Simulation summary

Crystal; Symmetry; System; Method; Result
Ba7Fe(BO3)6; R-3; calculated at 300 K; r2SCAN+U; "50% thermal conductivity accumulation frequency 38 cm⁻¹; 90% thermal conductivity accumulation frequency 85 cm⁻¹"
zinc-blende Ge0.5Si0.5; -; electrons; HSE06 + SOC; "thermopower at 300 K for a doping level of 1e+18 cm⁻³ -508 μV K⁻¹; thermopower at 300 K for a doping level of 1e+19 cm⁻³ -312 μV K⁻¹; thermopower at 300 K for a doping level of 1e+20 cm⁻³ -134 μV K⁻¹; thermopower at 300 K for a doping level of 1e+21 cm⁻³ -37 μV K⁻¹"